DFT results

r2SCAN meta-GGA predicts that the H interstitial in D019 YMg₃ has a binding energy of one added H atom of 0.63 eV, a volume that one added H atom takes up of 2.9 Å³ and a change of the cell's net moment with one H atom added of 0.00 μB.